First-principles data

[DFT-r2SCAN] La2Ni4ZnSn3 [P-4m2]: bare plasma frequency ωpl = 3.68 eV, Fermi velocity vF (rms) = 3.97 ×10⁵ m/s, product of resistivity and mean free path = 15.5 ×10⁻¹⁶ Ω m², smallest intraband plasma frequency = 3.00 eV, maximum plasma frequency = 3.97 eV, ρλ product along the best axis = 13.0 ×10⁻¹⁶ Ω m²